Calculated properties

* SrPb2S3 [P-3m1]: DFT (r2SCAN) Debye temperature (elastic) 252.2 K